Crystal & Case & Theory & Remark & Passivation reaction energy (negative if exothermic) exchanging atoms with O2 molecules and H2 molecules (Fermi level at mid-gap of Ge) [eV] & Passivation reaction energy (negative if exothermic) from H2O, releasing 1/2 H2 (Fermi level at mid-gap of Ge) [eV] \\
\hline
Ge dangling bond (backed by two O and one Ge) with added OH near the interface of GeO2 on Ge(001) (model 2) & at a depth of 1.2 Å in amorphous GeO$_{2}$ from interface 1 & HSE06 hybrid DFT & one site in one model; the site was built around H, so may be tight; a lower structure may be missing; not checked against measurements & -3.53 & -0.92 \\